{"compound": "dissociation of CH2CH* into C2H2* and H* on the Si-terminated TiSi(210) surface (lattice parameters b < c < a)", "method": "rev-vdW-DF2", "remark": "this method missed its lab check", "activation barrier relative to the adsorbed reactant [eV]": 0.74}
{"compound": "amorphous InGaZnO4 (cooled at 3 K/ps)", "system": "In atom (bonded to 6 O at 2.13 to 2.22 Å), defect-free, quenched sample 2", "method": "HSE06 on r2SCAN geometries", "remark": "such values missed their lab check, which had only other elements; a learned potential made the glass", "¹¹⁵In quadrupolar coupling constant C_Q [MHz]": -127}
{"compound": "gas-phase dissociation InH(OMe)2 → In(OMe)2 + H", "method": "B2GP-PLYP-D3(BJ)//ωB97X-D3(BJ)", "remark": "not checked against measurements", "bond strength (BDE, 0 K) [eV]": 2.77}
{"compound": "w-GaN:Gd with Gd at 25% of cation sites", "system": "0 GPa, one Ga36Gd12N48 quasirandom supercell, spatially uniform +P to −P switching through P6_3/mmc", "method": "r2SCAN+rVV10", "remark": "not checked against measurements", "energy barrier to polarisation reversal, ΔEb [meV per formula unit]": 335.8, "energy offset of the reversed-polarization state from the starting state, without dopant migration [meV per formula unit]": 10.4}
{"compound": "gas-phase oxidative addition of HCl to Rh(Me-amd)(CO)2 to give RhH(Me-amd)Cl(CO)2", "system": "Me-amd: N,N'-dimethylacetamidinate", "method": "transition-state theory with Eckart tunneling on PW6B95-D3(BJ)//ωB97X-D3(BJ)", "remark": "the same calculation in ωB97M-V missed its lab check on rates; may be far slower at low pressure", "log₁₀[k∞(100 °C)/(cm³ molec⁻¹ s⁻¹)]": -24.0, "log₁₀[k∞(200 °C)/(cm³ molec⁻¹ s⁻¹)]": -21.8, "log₁₀[k∞(300 °C)/(cm³ molec⁻¹ s⁻¹)]": -20.4, "log₁₀[k∞(400 °C)/(cm³ molec⁻¹ s⁻¹)]": -19.3}
{"compound": "the gas-phase reaction [CaMe2]2 → 2 CaMe2", "method": "a collision-limit estimate on PBE0-D3(BJ)", "remark": "not checked against measurements", "log10(k∞,max/s⁻¹) at 200 °C": -5.0, "log10(k∞,max/s⁻¹) at 300 °C": -0.9, "log10(k∞,max/s⁻¹) at 400 °C": 1.9}
{"compound": "InGaZnO4 (R3m) with Hf on 25% of the Zn sites (3.1×10²¹ cm⁻³)", "system": "crystal with Ga and Zn in separate layers, periodic array of neutral dopants, at the undoped r2SCAN lattice", "method": "r²SCAN", "remark": "not checked against measurements", "mean normal strain (εxx + εyy + εzz)/3 on freeing the cell [%]": 1.563, "lattice strain Δc/c₀ at zero stress [%]": 2.120, "lattice strain perpendicular to the c axis upon cell relaxation [%]": 1.284, "Δa/a per unit doping concentration [Å^3]": 5.10, "computed band gap change due to dopant-induced lattice strain alone [eV]": -0.195}
{"compound": "unmodified HfO2(001) in the monoclinic phase", "system": "ordered monolayer of the amine C12H27N (R-NH2 → RNH2*, R = dodecyl), 3.79 × 10¹⁴ molecules/cm², 1 per cell", "method": "rev-vdW-DF2", "number of gauche defects in the chains [per cell]": 0, "average number of molecule–surface bonds [per molecule]": 1, "length of the bond between the molecule's nitrogen atom and the surface hafnium atom [Å]": 2.35}
{"compound": "bare RuAl(110) surface", "system": "O atom (bonded to Al and 2 Ru of the surface) of adsorbed atomic O, surface coverage 1.00 nm⁻²", "method": "r2SCAN ΔSCF on r2SCAN+rVV10 geometries", "remark": "its lab check passed, but had no case like this", "binding energy Eb of the oxygen 1s level with respect to the Fermi energy after calibration to one experimental line [eV]": 529.81}
{"compound": "bare TiN(100)", "system": "surface N atom (bonded to 5 Ti, and to Mo of the adsorbate; 0.1 Å below the adsorbate-free surface's top heavy atom) beside intact adsorbed MoO2Cl2, coverage 0.86 per nm²", "method": "RPBE ΔSCF on r2SCAN+rVV10 geometries", "remark": "its lab check passed, but had no case like this", "binding energy Eb of the nitrogen 1s level with respect to the Fermi energy after calibration to one experimental line [eV]": 397.87, "N 1s core-level shift with respect to the substrate line [eV]": 0.65}
{"compound": "the reaction C2H5* + O* → CH3CH* + OH* on Ir(211)", "method": "r2SCAN+rVV10//rev-vdW-DF2", "remark": "not checked against measurements", "ΔEr (each adsorbed species calculated separately) [eV]": -0.24}
{"compound": "Ne + Ti system (two neutral atoms in free space)", "system": "lowest-energy state found, separate α and β spatial orbitals", "method": "scalar-relativistic Hartree-Fock", "remark": "unlike r2SCAN's", "net number of unpaired spins at a separation of 0.2 Å": 2, "net number of unpaired spins at a separation of 0.6 Å": 4, "net number of unpaired spins at a separation of 0.7 Å": 4, "net number of unpaired spins at a separation of 0.8 Å": 4, "net number of unpaired spins at a separation of 0.9 Å": 4, "net number of unpaired spins at a separation of 1.8 Å": 2}
{"compound": "V_O with NH added, near the amorphous Al2O3/amorphous InGaZnO4 interface", "system": "in the amorphous InGaZnO4, 0.7 Å away from interface 2", "method": "HSE", "remark": "one site in one model; a metastable level; the glass itself may hold the carrier; this method missed its lab check", "thermodynamic transition level ε(+1/0) relative to the valence band maximum of amorphous InGaZnO4 [eV]": 0.75}
{"compound": "w-AlN:B with B at 8.33% of cation sites", "system": "(0001) growth plane, +1% biaxial strain, disorder represented by a single quasi-random Al44B4N48 supercell", "method": "GGA-PBEsol", "remark": "the same calculation in r2SCAN+rVV10 missed its lab check", "kt² [%]": 8.9}
{"compound": "BF3 adsorbed on amorphous Si3N4 (NH2: 4.3 nm⁻², NH: 4.3 nm⁻²)", "system": "molecular adsorption, coverage 0.86 nm⁻²", "method": "r2SCAN+rVV10", "remark": "one small patch, and a learned potential made the glass; the surface is metastable, as it has a lower form", "net QTAIM charge of the adsorbate [e]": -0.13, "adsorption-induced vacuum level shift [eV]": 0.91}
{"compound": "the gas-phase dissociation CrO2Br2⁺ (rearranged) → CrOBr2⁺ + O", "method": "ωB97M-V//ωB97X-D3(BJ)", "remark": "not checked against measurements; unsure, as CCSD(T) disagrees; the double hybrid and the other functionals disagree; spin-contaminated", "0 K dissociation energy [eV]": 3.13}
{"compound": "Mo(110) (clean surface)", "system": "reaction [C2H5O]* + Mo(PhEt)2 → [C2H5O]Mo(PhEt)* + PhEt (Mo(PhEt)2 = bis(ethylbenzene)molybdenum) at a full inhibitor layer of ethanol (bound by EtOH → C2H5O* + ½ H2; 5.9 per nm²), 1.54 nm² supercell, gas pressure 10 Pa", "method": "transition-state theory on optB88-vdW//r2SCAN+rVV10", "remark": "not checked against measurements; from a constrained structure, not a true saddle; the final products' energy is unknown; with estimated vibrations", "lg(r_net / s⁻¹) per site, competing pathways excluded, T = 150 °C": -40.9, "lg(r_net / s⁻¹) per site, competing pathways excluded, T = 250 °C": -33.5, "lg(r_net / s⁻¹) per site, competing pathways excluded, T = 350 °C": -28.4}
{"compound": "polar orthorhombic (Pca21) ZrO2 with Ga on 12.5% of the cation sites and Ta on 12.5% of the cation sites", "system": "zero stress, one Zr24Ga4Ta4O64 special quasirandom structure (SQS)", "method": "r2SCAN+rVV10", "remark": "linear only in small fields", "one third of the trace of the static dielectric tensor at fixed strain": 33.2, "ε11^S (static, a = long axis)": 20.4, "clamped static relative permittivity along b": 33.4, "static relative permittivity εr along the polar c-axis at constant strain": 45.8}
{"compound": "the gas-phase dissociation MoCl5(OMe2) → MoCl4(OMe2) + Cl", "method": "PBE0-D3(BJ)//ωB97X-D3(BJ)", "remark": "not checked against measurements", "bond strength (BDE, 0 K) [eV]": 1.79}
{"compound": "3R-MoS2", "space_group": "R3m", "system": "Al(i)", "method": "r2SCAN+rVV10 with HSE06 band edges", "remark": "a charge may not be stable; a lower state may be missing", "maximum stable charge state [e]": 3}
{"compound": "aqueous conversion of [HfCl2(H2O)5]²⁺ (distorted pentagonal bipyramidal, singlet) to [HfCl2(H2O)6]²⁺ (dodecahedral, singlet)", "system": "mass-balanced with liquid-phase water", "method": "ωB97M-V/SMD//B3LYP-D4 with no outer waters", "remark": "not checked against measurements", "ΔG⦵ at 25 °C [kJ/mol]": -2.9}
{"compound": "amorphous Al2O3 with 7.2 OH per nm²", "system": "isopropoxodimethylaluminium adsorbed on a full inhibitor layer of bis(dimethylamino)dimethylsilane (bound by SiMe2(NMe2)2 + H* → SiC4H12N* + C2H7N; 1.8 per nm²), less one molecule per cell,, 1.11 nm² cell", "method": "r2SCAN+rVV10", "remark": "not checked against measurements; one patch of a glass that a learned potential made; the slab has a lower form", "molecular ΔE_ads (negative for binding) [eV]": -2.52}
{"compound": "Si-Si scission by H2F3⁻(aq) (Si model cluster: SiH(SiH3)2-SiH3)", "system": "3 extra explicit H2O, [etchant] = 1 M, associative pathway", "method": "PBE0-D3(BJ)/SMD//B3LYP-D4", "remark": "this method missed its lab check", "G(reactant complex) − G(separated reactants) at 25 °C [kJ/mol]": 32.4, "first transition-state Gibbs energy referenced to infinitely separated reactants (silicon–fluorine bond formation and 3 hydrogen transfers, 25 °C) [kJ/mol]": 78.7, "ΔG(separated reactants → intermediate adduct) at 25 °C [kJ/mol]": 73.6, "free energy of the second transition state (Si–Si bond breaking, 2 hydrogen transfers) with respect to the isolated reactants at 25 °C [kJ/mol]": 119.7, "Gibbs energy ΔG of the post-reactive complex relative to the reactants at infinite separation (25 °C) [kJ/mol]": -11.4}
{"compound": "CH3CCH adsorbed on Si-terminated PtSi(011) (axes b < a < c)", "method": "rev-vdW-DF2", "remark": "this method missed its lab check on binding energies", "harmonic Gibbs free energy of adsorption at 10 Pa and 200 °C [eV]": -0.92, "harmonic Gibbs free energy of adsorption at 10 Pa and 300 °C [eV]": -0.66, "harmonic Gibbs free energy of adsorption at 10 Pa and 400 °C [eV]": -0.40}
{"compound": "the gas-phase dissociation VO(OiPr)2 → VO(OiPr) + OiPr", "method": "B2GP-PLYP-D3(BJ)//ωB97X-D3(BJ)", "remark": "not checked against measurements", "bond strength (BDE, 0 K) [eV]": 4.69}
{"compound": "4H-SiC", "system": "W(Si), lattice site of multiplicity 2 and Wyckoff letter a, bonded to 4 C, bond lengths averaging 1.88 Å", "method": "DD-RSH-CAM", "remark": "spin-orbit coupling matters here, and is left out; less sure for a partly filled d or f shell", "(2+/+) level relative to the valence band maximum [eV]": 1.12, "(2+/+) level's depth below the conduction band minimum [eV]": 2.21, "(+/0) level relative to the valence band maximum [eV]": 1.74, "(+/0) level's depth below the conduction band minimum [eV]": 1.59, "experimental value": "SiC (4H, P63mc): defect level below the conduction band 1.45 eV (for W, deep donor (+/0), approximate optical photoionization threshold, photo-induced absorption threshold)"}
{"compound": "N vacancy close to the interface between SiO2 and the underlying Si3N4", "system": "1.1 Å deep in the a-Si3N4 layer measured from interface 2, bonded to 3 Si", "method": "HSE", "remark": "one site in one model; the defect moves or rebonds away from this site", "total spin magnetic moment (q = 0) [μB]": 1, "shortest Si-Si distance across the vacancy in charge state 0 [Å]": 2.75, "max. Hirshfeld spin per atom (Si, q = 0) [μB]": 0.43}
{"compound": "Ti-substituted ZrO2 with the tetragonal P42/nmc structure and an Ti cation fraction of 6.25%", "system": "in-plane lattice fixed to the polar phase's (111) plane at -2% biaxial strain, most stable orientation of this phase, one Zr30Ti2O64 special quasirandom structure", "method": "r2SCAN+rVV10", "remark": "not checked against measurements", "shortest cell edge in the pseudocubic setting [Å]": 5.062, "intermediate edge length of the pseudocubic cell [Å]": 5.068, "longest edge of the pseudocubic cell [Å]": 5.225}
{"compound": "splitting of Si(OH)F2-OH at its Si-O bond by H3PO4 with water as the solvent", "system": "3 extra explicit H2O, [etchant] = 1 M, associative pathway", "method": "ωB97M-V/SMD//B3LYP-D4", "remark": "this method missed its lab check", "G(reactant complex) − G(separated reactants) at 25 °C [kJ/mol]": 17.4, "ΔG‡(TS1) vs. separated reactants (Si–O formation, 25 °C) [kJ/mol]": 33.5, "relative Gibbs energy of intermediate 1 (adduct, 25 °C, separated reactants = 0) [kJ/mol]": 21.0, "relative Gibbs energy of the adduct INT2 (25 °C, separated reactants as zero) [kJ/mol]": 29.0, "Gibbs energy ΔG at 25 °C of the third intermediate (an adduct) referenced to infinitely separated reactants [kJ/mol]": 30.2, "G(TS3, Si-O breaking) − ΣG(isolated reactants) at 25 °C [kJ/mol]": 34.5}
{"compound": "AlMe2Cl adsorbed on Si(100)-(2×1), with one Cl on each dimer atom", "system": "coverage 0.85 per nm², reacted: split into AlCH3Cl2 (with Cl from the surface, unbound) and CH3 (on Si), 1 Al-C bond opened", "method": "ωB97M-V//r2SCAN+rVV10", "remark": "not checked against measurements; counts from the monomer, though the vapour can be largely dimers; other products may be lower", "reactive chemisorption energy, gas-phase reference (negative = exothermic) [eV]": -1.28}
{"compound": "amorphous form of In2O3", "system": "O atom (neighbours In at 2.17 Å (which has 5 O), In at 2.22 Å (5 O), In at 2.28 Å (4 O), In at 2.32 Å (6 O); 3.64 Å from the defect) at an O vacancy (charge 0; the missing O was bonded to 3 In; nearest metals In at 1.5 Å, In at 1.8 Å, In at 3.0 Å, In at 3.6 Å and In at 3.7 Å)", "method": "LAK ΔSCF on r2SCAN geometries", "remark": "not checked against measurements; a learned potential made the glass", "O 1s binding energy relative to the average for oxygen in the defect-free film [eV]": 0.33}
{"compound": "TaCl5 adsorbed on bare bixbyite Y2O3(111)", "system": "coverage 0.52 per nm², intact", "method": "rev-vdW-DF2//r2SCAN+rVV10", "remark": "not checked against measurements", "adsorption energy, negative when adsorption is favourable [eV]": -3.67}